DFT results

According to PBEsol, the point defect La_i^0 in LaZrGe (P4/nmm) (24-atom cell) has a density of states within about 0.4 eV of the Fermi level of 0.908 states/eV per atom.

At the HSEsol level, the point defect V_Nb^0 (5-fold site) in Nb6Si5 (C2/c) (44-atom cell) shows a density of states within about 0.4 eV of the Fermi level of 0.406 states/eV per atom.